amorphous-phase In₂O₃, O atom (neighbours In at 2.16 Å (which has 6 O), In at 2.19 Å (6 O), In at 2.19 Å (4 O), In at 2.35 Å (6 O); 2.59 Å from the defect) at interstitial H (charge -1; as H on metal; nearest metals In at 1.9 Å, In at 2.7 Å, In at 2.9 Å, In at 3.1 Å and In at 3.2 Å) | r2SCAN meta-GGA (remark: such values missed their lab check; a learned potential made the glass; usually not the lowest form at this charge; the sign means little, as η is near 1) | ¹⁷O QCC (C_Q) 0.93 MHz | electric field gradient asymmetry parameter 0.99
a-Ga-Zn-O (cation ratio Ga:Zn = 1:2), O atom (bonded to 1 Ga and 2 Zn; to 1 Ga and 3 Zn without the defect; 3.93 Å from the defect) at interstitial H (charge -1; as a hydroxyl; nearest metals Ga at 2.4 Å, Ga at 2.5 Å, Zn at 2.8 Å, Ga at 2.8 Å and Zn at 3.3 Å) | r2SCAN meta-GGA (remark: such values missed their lab check; a learned potential made the glass; it may ionize in a larger cell; metals trap two of the electrons, and in HSE06 such forms are almost never as stable as charge +1; includes a lasting rearrangement of the glass) | ¹⁷O QCC (C_Q) 4.53 MHz | electric field gradient asymmetry parameter 0.31
amorphous Ga-Zn oxide (Ga:Zn = 5:1), O atom (bonded to 3 Ga; 2.67 Å from the defect) at an O vacancy with one H 2.8 Å away (charge -1; as H on metal; the missing O was bonded to 3 Ga; the metals nearest to the vacant site are Ga at 1.5 Å, Ga at 1.6 Å, Ga at 2.3 Å, Ga at 2.9 Å and Ga at 3.1 Å) | LAK on r2SCAN geometries (remark: such values missed their lab check; a learned potential made the glass; metals trap two of the electrons) | ¹⁷O QCC (C_Q) 5.54 MHz
amorphous InGaZnO_x (In/Ga/Zn molar ratio 3/1/2), O atom (bonded to 2 In and 1 Ga; 2.61 Å from the defect) at an O vacancy (charge 0; the missing O was bonded to 3 In and 1 Ga; nearest metals In at 1.9 Å, In at 2.1 Å, In at 2.3 Å, Ga at 2.9 Å and Zn at 3.3 Å) | LAK on r2SCAN geometries (remark: such values missed their lab check; a learned potential made the glass) | ¹⁷O QCC (C_Q) 4.13 MHz
InGaZnO₄ (amorphous, quench rate = 270 K/ps), O atom (bonded to 4 Zn; 3.09 Å from the defect) at an O vacancy with one H 4.0 Å away (charge +1; as H on metal; the missing O was bonded to 1 In and 2 Zn; the metals nearest to the vacant site are Zn at 1.8 Å, In at 2.2 Å, Zn at 2.3 Å, In at 2.8 Å and Ga at 3.1 Å) | r2SCAN meta-GGA (remark: such values missed their lab check; a learned potential made the glass; includes a lasting rearrangement of the glass) | ¹⁷O QCC (C_Q) 4.04 MHz | electric field gradient asymmetry parameter 0.46
amorphous In-Ga oxide (In:Ga = 2:1), O atom (bonded to 1 In and 2 Ga; to 2 In and 2 Ga without the defect; 2.52 Å from the defect) at an O vacancy (charge +2; the missing O was bonded to 3 Ga; nearest metals Ga at 2.2 Å, Ga at 2.5 Å, Ga at 2.6 Å, Ga at 2.8 Å and Ga at 3.1 Å) | LAK on r2SCAN geometries (remark: such values missed their lab check; a learned potential made the glass; the structure isn't a minimum in HSE06) | ¹⁷O QCC (C_Q) 4.83 MHz
amorphous InGaZnO_x (In/Ga/Zn molar ratio 5/1/6), O atom (bonded to 3 In and 1 Zn; 3.84 Å from the defect) at interstitial H (charge +1; as a hydroxyl; nearest metals Ga at 2.4 Å, In at 2.6 Å, Zn at 2.9 Å, In at 3.1 Å and In at 3.2 Å) | HSE06 on r2SCAN geometries (remark: such values missed their lab check; a learned potential made the glass) | ¹⁷O QCC (C_Q) -3.44 MHz
a-In-Zn-O (cation ratio In:Zn = 1:2), O atom (bonded to 1 In and 3 Zn; 2.98 Å from the defect) at an O vacancy holding one H (charge +1; as H on metal; the missing O was bonded to 2 In and 2 Zn; nearest metals Zn at 2.0 Å, In at 2.1 Å, Zn at 2.1 Å, In at 2.5 Å and Zn at 2.9 Å) | HSE06 on r2SCAN geometries (remark: such values missed their lab check; a learned potential made the glass) | ¹⁷O QCC (C_Q) 3.56 MHz
a-In-Zn-O (cation ratio In:Zn = 2:1), O atom (bonded to 3 In; 2.65 Å from the defect) at an O vacancy holding one H (charge +1; as H on metal; the missing O was bonded to 4 In; nearest metals In at 1.9 Å, In at 2.4 Å, In at 2.4 Å, In at 2.8 Å and Zn at 3.5 Å) | LAK on r2SCAN geometries (remark: such values missed their lab check; a learned potential made the glass) | ¹⁷O QCC (C_Q) 4.16 MHz
a-In-Zn-O (cation ratio In:Zn = 1:5), O atom (bonded to 2 In and 3 Zn; 2.66 Å from the defect) at an O vacancy holding two H (charge +2; as one H on metal and a hydroxyl; the missing O was bonded to 2 In and 2 Zn; nearest metals Zn at 1.8 Å, In at 2.4 Å, In at 2.4 Å, Zn at 2.8 Å and Zn at 3.6 Å) | HSE06 on r2SCAN geometries (remark: such values missed their lab check; a learned potential made the glass) | ¹⁷O QCC (C_Q) 1.28 MHz
amorphous InGaZnO_x (In/Ga/Zn molar ratio 3/1/1), O atom (bonded to 2 In and 1 Ga at 1.83 to 2.35 Å), quenched structure 7, no defects | LAK on r2SCAN geometries (remark: such values missed their lab check; a learned potential made the glass) | ¹⁷O QCC (C_Q) 5.40 MHz
amorphous In-Ga-Zn oxide (In:Ga:Zn = 2:3:1), O atom (bonded to 1 Ga and 2 Zn; 2.44 Å from the defect) at interstitial H (charge -1; as a hydroxyl; nearest metals Zn at 2.4 Å, Zn at 2.5 Å, In at 2.6 Å, Ga at 2.9 Å and Ga at 3.3 Å) | r2SCAN meta-GGA (remark: such values missed their lab check; a learned potential made the glass; metals trap two of the electrons, and in HSE06 such forms are almost never as stable as charge +1; includes a lasting rearrangement of the glass) | ¹⁷O QCC (C_Q) 4.23 MHz | electric field gradient asymmetry parameter 0.28
amorphous InGaZnO_x (In/Ga/Zn molar ratio 1/4/1), O atom (bonded to 1 In, 2 Ga and 1 Zn at 1.90 to 2.39 Å), quenched structure 8, no defects | LAK on r2SCAN geometries (remark: such values missed their lab check; a learned potential made the glass) | ¹⁷O QCC (C_Q) -3.73 MHz
a-Ga-Zn-O (cation ratio Ga:Zn = 2:1), O atom (bonded to 2 Ga and 1 Zn; 2.78 Å from the defect) at an O vacancy holding two H (charge +2; as one H on metal and a hydroxyl; the missing O was bonded to 2 Ga and 1 Zn; nearest metals Zn at 1.7 Å, Ga at 1.8 Å, Ga at 3.1 Å, Ga at 3.3 Å and Ga at 3.3 Å) | LAK on r2SCAN geometries (remark: such values missed their lab check; a learned potential made the glass; includes a lasting rearrangement of the glass) | ¹⁷O QCC (C_Q) 5.46 MHz
amorphous InGaZnO_x (In/Ga/Zn molar ratio 1/3/6), O atom (bonded to 1 Ga and 2 Zn; 3.93 Å from the defect) at interstitial H (charge -1; as a hydroxyl; nearest metals Zn at 2.4 Å, Ga at 2.4 Å, Ga at 2.6 Å, Ga at 2.8 Å and Zn at 3.1 Å) | HSE06 on r2SCAN geometries (remark: such values missed their lab check; a learned potential made the glass; metals trap two of the electrons, and in HSE06 such forms are almost never as stable as charge +1) | ¹⁷O QCC (C_Q) 5.28 MHz
amorphous Ga2O3, O atom (bonded to 3 Ga; 3.42 Å from the defect) at interstitial H (charge -1; as a hydroxyl; nearest metals Ga at 2.4 Å, Ga at 2.4 Å, Ga at 2.5 Å, Ga at 3.0 Å and Ga at 3.2 Å) | HSE06 on r2SCAN geometries (remark: such values missed their lab check; a learned potential made the glass; metals trap two of the electrons) | ¹⁷O QCC (C_Q) 5.14 MHz
a-In-Zn-O (cation ratio In:Zn = 5:1), O atom (bonded to 3 In at 2.07 to 2.10 Å), quenched structure 6, no defects | LAK on r2SCAN geometries (remark: such values missed their lab check; a learned potential made the glass) | ¹⁷O QCC (C_Q) 4.34 MHz
a-In-Ga-O (cation ratio In:Ga = 1:5), O atom (bonded to 3 Ga; 3.09 Å from the defect) at an O vacancy holding one H (charge -1; as H on metal; the missing O was bonded to 4 Ga; nearest metals Ga at 1.4 Å, Ga at 1.8 Å, Ga at 2.3 Å, Ga at 2.5 Å and Ga at 3.3 Å) | HSE06 on r2SCAN geometries (remark: such values missed their lab check; a learned potential made the glass; it may ionize in a larger cell; metals trap two of the electrons, and in HSE06 such forms are almost never as stable as charge +1) | ¹⁷O QCC (C_Q) 4.62 MHz
amorphous InGaZnO_x (In/Ga/Zn molar ratio 2/1/3), O atom (bonded to 2 In, 1 Ga and 1 Zn; 3.23 Å from the defect) at an O vacancy (charge 0; the missing O was bonded to 3 In and 1 Zn; nearest metals Zn at 1.9 Å, In at 1.9 Å, In at 2.1 Å, In at 2.3 Å and Ga at 3.3 Å) | HSE06 on r2SCAN geometries (remark: such values missed their lab check; a learned potential made the glass) | ¹⁷O QCC (C_Q) -2.45 MHz
a-In-Ga-O (cation ratio In:Ga = 1:1), O atom (bonded to 2 In and 1 Ga; 3.61 Å from the defect) at an O vacancy (charge +2; the missing O was bonded to 1 In and 2 Ga; nearest metals Ga at 2.2 Å, Ga at 2.3 Å, In at 2.5 Å, Ga at 2.8 Å and Ga at 3.6 Å) | HSE06 on r2SCAN geometries (remark: such values missed their lab check; a learned potential made the glass) | ¹⁷O QCC (C_Q) 4.12 MHz
amorphous In-Ga-Zn oxide (In:Ga:Zn = 1:1:2), O atom (bonded to 4 Zn at 1.90 to 2.07 Å), defect-free, quenched sample 8 | LAK on r2SCAN geometries (remark: such values missed their lab check; a learned potential made the glass) | ¹⁷O QCC (C_Q) 2.29 MHz
amorphous Ga-Zn oxide (Ga:Zn = 1:1), O atom (bonded to 1 Ga and 3 Zn; 3.03 Å from the defect) at an O vacancy holding two H (charge +2; as one H on metal and a hydroxyl; the missing O was bonded to 2 Ga and 1 Zn; nearest metals Ga at 1.9 Å, Ga at 1.9 Å, Ga at 3.5 Å, Zn at 3.8 Å and Ga at 3.8 Å) | HSE06 on r2SCAN geometries (remark: such values missed their lab check; a learned potential made the glass; includes a lasting rearrangement of the glass) | ¹⁷O QCC (C_Q) 2.68 MHz
amorphous InGaZnO_x (In/Ga/Zn molar ratio 2/1/2), O atom (bonded to 1 In, 1 Ga and 1 Zn at 1.83 to 2.11 Å), quenched structure 6, no defects | r2SCAN with semicore states (remark: such values missed their lab check; a learned potential made the glass) | ¹⁷O QCC (C_Q) 4.52 MHz
amorphous In-Ga-Zn oxide (In:Ga:Zn = 3:2:1), O atom (bonded to 2 In and 1 Ga; 3.84 Å from the defect) at an O vacancy (charge +2; the missing O was bonded to 2 In and 1 Ga; nearest metals Ga at 2.3 Å, In at 2.5 Å, In at 2.6 Å, Zn at 2.9 Å and In at 3.1 Å) | r2SCAN meta-GGA (remark: such values missed their lab check; a learned potential made the glass) | ¹⁷O QCC (C_Q) 4.81 MHz | electric field gradient asymmetry parameter 0.14
a-In-Ga-O (cation ratio In:Ga = 1:2), O atom (bonded to 1 In and 2 Ga; 2.71 Å from the defect) at an O vacancy holding one H (charge +1; as H on metal; the missing O was bonded to 2 Ga; nearest metals Ga at 1.8 Å, Ga at 2.0 Å, Ga at 2.7 Å, In at 3.3 Å and In at 3.6 Å) | r2SCAN meta-GGA (remark: such values missed their lab check; a learned potential made the glass) | ¹⁷O QCC (C_Q) 5.36 MHz | electric field gradient asymmetry parameter 0.58